First-principles data

Cd2OTe (110) surface (space group #122), thickness t = 6.1 Å by TM -> ionization energy 5.2 eV
half-Heusler ScNiBi (space group F-43m), (110) surface, 8.7 Å film by PBEsol -> ionization energy 3.8 eV
Ge3N4, (0001)-oriented film, thickness ≈ 8 Å by BLYP -> ionization energy 5.8 eV
ordered MgGe0.5Si0.5O3 (010) surface (space group #14), thickness t = 10.1 Å by HSE06 -> ionization energy 7.3 eV